Calculated properties

crystal; symmetry; method; remark; net spin moment [μ_B/atom]
Mg₂O₄Si; Cmc2₁, #36; r²SCAN0; -; 0.00
AgCl₅Li₄; P2₁, #4; r²SCAN; -; 0.00
ThTi2N4; Cmmm; r²SCAN; -; 0.00
CoFeLaO₆Sr; R3, #146; r²SCAN; the magnetic order is undecided; 0.59
Cr₂KO₆Sb; Cmcm, #63; r²SCAN; -; 0.00
Ruddlesden-Popper Ba₂O₄Zr; I4/mmm, #139; r²SCANh; -; 0.00
BaSb₃; C2/m, #12; r²SCAN; -; 0.00
Ga₂Sc; Imma, #74; r²SCAN; -; 0.00
Pt3Sn; I4/mmm; GGA-PBE; -; 0.00
Ba₃CoLiO₈V; P3m1, #156; r²SCAN; -; 0.00
Fe₇Na₄O₁₂; C2, #5; r²SCAN; -; 0.00
cubic Laves phase LuCo2; Fd-3m; r²SCAN; -; 0.74